{"formula": "the reaction CH* → C* + H* on Rh(111)", "xc": "rev-vdW-DF2", "C-H distance in the transition state (breaking bond) [Å]": 1.61, "magnitude of the transition state's imaginary frequency (rigid slab) [cm-1]": 853, "net Bader charge on the adsorbate in the transition state [e]": -0.34, "zero-point correction to the forward barrier [eV]": -0.13}
{"formula": "elementary step CH2C(C)CH2* + * → CH2C(C)CH* + H* on Ru(0001)", "xc": "rev-vdW-DF2", "C-H distance in the transition state (breaking bond) [Å]": 1.65, "magnitude of the transition state's imaginary frequency (rigid slab) [cm-1]": 827, "net Bader charge on the adsorbate in the transition state [e]": -0.83, "zero-point correction to the forward barrier [eV]": -0.16}
{"formula": "elementary step CHCHCHCHCHO* + * → CHCCHCHCHO* + H* on Mo(110)", "xc": "rev-vdW-DF2", "C-H distance in the transition state (breaking bond) [Å]": 1.42, "magnitude of the transition state's imaginary frequency (rigid slab) [cm-1]": 705, "net Bader charge on the adsorbate in the transition state [e]": -2.08, "zero-point correction to the forward barrier [eV]": -0.15}
{"formula": "elementary step CH2CC(O)CCHCHC* + * → CHCC(O)CCHCHC* + H* on Ir(111)", "xc": "rev-vdW-DF2", "C-H distance in the transition state (breaking bond) [Å]": 1.40, "magnitude of the transition state's imaginary frequency (rigid slab) [cm-1]": 565, "net Bader charge on the adsorbate in the transition state [e]": -0.78, "zero-point correction to the forward barrier [eV]": -0.11}